DFT results

1. Fe2 Pd3 Pt4 [No. 12]: PBEsol+DMFT highest long-lived on-site d-electron moment in the paramagnetic (PM) phase 2.865 μB, max. instantaneous d moment 3.010 μB
2. Al5 Co1 [No. 156], neutral V_Al center (site 2 of 10), 48 atoms/cell: PBEsol+DMFT highest long-lived on-site d-electron moment in the paramagnetic (PM) phase 0.407 μB, max. instantaneous d moment 1.436 μB